First-principles data

c-indium oxide, Cr-on-In substitution (Cr$_\text{In}$), charge +1, spin 1, on the In site with 6 O at a mean 2.19 Å, about C2 symmetry, nucleus: In with 6 O at 2.11 to 2.26 Å, 3.83 Å from the atom with the most spin, mean of 2 alike
functional: hybrid DFT (HSE06)
remark: the isotropic part lacks core polarization
¹¹⁵In isotropic hyperfine constant: 14.7 MHz
b(¹¹⁵In) (A∥ = a + 2b): -0.52 MHz

IGZO (space group P2/m, No. 10), W-on-In substitution complexed with an In vacancy (W$_\text{In}$–V$_\text{In}$), Ga and Zn ordered in rows, charge +2, spin 1, on the In site with 6 O at a mean 2.19 Å and the In site with 6 O at a mean 2.19 Å, about C2 symmetry, nucleus: In with 6 O at 2.11 to 2.22 Å, 2.22 Å from the atom with the most spin, mean of 2 alike
functional: DD-PBE0 on HSE06 geometries
remark: the isotropic part lacks core polarization
¹¹⁵In isotropic hyperfine constant: -40.5 MHz
b(¹¹⁵In) (A∥ = a + 2b): -1.11 MHz